Task: estimate the r2SCAN ΔSCF result for P_Te-As_Te in zinc blende CdTe (charge +2, atom: Cd with 1 P at 2.50 Å and 2 Te at 2.78 to 2.79 Å, 2.5 Å from the defect) (remark: such values missed their lab check, which had only other elements).
Answer: Cd 3d core-level binding energy shift from the defect-free crystal 0.71 eV, initial-state component of the cadmium 3d XPS chemical shift, referenced to the defect-free host 0.69 eV and final-state contribution to the Cd 3d core-level shift relative to the perfect crystal 0.02 eV